DFT results

Ba3Lu4O9 (space group R3), Zr on Lu's site, site 3a at 0 0 0.3
functional: HSE06 hybrid DFT
remark: further charges may be stable
photoluminescence linewidth at room temperature for recombination of a valence-band hole with the defect in charge state 0: 0.51 eV

CdHgSSe(01-18) (space group R3m), CdS (out of CdHgSSe) termination above CdHgSSe, from the bulk band edges
functional: r²SCAN+rVV10
ionisation energy: 5.79 eV

WMoS4 (space group Cmm2), N on S's site, site 4e at 0 0.38 0.83, in the growth that favours it most
functional: r²SCAN+rVV10 with HSE06 band edges
E_form at the VBM (q = 0): 1.65 eV
E_form at the VBM (q = -1): 1.75 eV

NaLaMgTeO6 (space group P21/m), O vacancy, site 2e at 0.81 0.25 0.99, in the growth that favours it most
functional: r²SCAN with HSE06 band edges
remark: further charges may be stable; By its imaginary polar vibration the perfect crystal would distort at 0 K, and these numbers are for the undistorted form
E_form at the VBM (q = +2): -3.32 eV
E_form at the VBM (q = +1): -0.52 eV
E_form at the VBM (q = 0): 2.14 eV

Ba2FO3Sc (space group I4mm), interstitial H atom
functional: HSE06 hybrid DFT
transition level ε(-1/+1) measured from the VBM: 2.98 eV
transition level ε(-1/+1) measured down from the CBM: 2.06 eV

C3CoN3Sr3 (space group P6_3/m), S replacing N, defect formation energy minimized over growth conditions
functional: r²SCAN with HSE06 band edges
remark: further charges may be stable
midgap formation energy: 3.42 eV

Br4OW (space group I4), N replacing O, assuming phase equilibrium with the bulk decomposition products
functional: r²SCAN+rVV10 with HSE06 band edges
remark: further charges may be stable
E_form at the VBM (q = 0): 1.54 eV
E_form at the VBM (q = -1): 2.34 eV

MgO, migration of the Cl interstitial, q = -1
functional: r2SCAN meta-GGA
remark: this method missed its lab check
migration energy for three-dimensional diffusion: 1.01 eV